DFT results

RbIrSe2 (R-3m)
functional: PBEsol
remark: doubtful
relative permittivity εr (electronic contribution, averaged over directions): 10.93
long-wavelength index of refraction (isotropic average): 3.306

KRb3SeTe (R3m)
functional: LDA
remark: doubtful
hole effective mass mh* harmonically averaged over directions: 2.190 mₑ